Simulation summary

According to r2SCAN meta-GGA, a (100)-oriented ZnPt<sub>2</sub>Fe surface (P4/mmm, no. 123) (2 Pt termination above FeZn) has a work function of 4.83 eV.
At the r2SCAN meta-GGA level, the (10-11) surface of Ga2Hf5N3 (R-3m) (ending in Hf over N, Ga, Hf and Hf) shows a work function of 3.57 eV.
According to r2SCAN meta-GGA, a (123)-oriented Ga<sub>8</sub>Ag<sub>3</sub>Y<sub>3</sub> surface (Immm, no. 71) (Ga termination above Ga and YAgGa) has a work function of 4.20 eV.
According to r2SCAN meta-GGA, a (100)-oriented PdSi<sub>2</sub> surface (Cmce, no. 64) (Pd termination above 2 Si) has a work function of 4.14 eV.
According to r2SCAN meta-GGA, a (001)-oriented HfScGe<sub>2</sub> surface (Amm2, no. 38) (Ge termination above Hf) has a work function of 4.45 eV.
According to r2SCAN meta-GGA, a (10-10)-oriented RhSrTeO<sub>6</sub> surface (P312, no. 149) (a half layer of SrO<sub>2</sub> termination above Rh) has a work function of 4.56 eV.
According to r2SCAN meta-GGA, a (101)-oriented Co<sub>4</sub>Mn<sub>3</sub>Si surface (I4/mmm, no. 139) (a half layer of Co termination above Mn, Co, Mn, Co and Mn) has a work function of 4.05 eV.
At the r2SCAN meta-GGA level, a (001)-oriented CoMoW<sub>2</sub>B<sub>3</sub> surface (Cmcm, no. 63) (WB termination above Co) shows a work function of 4.05 eV.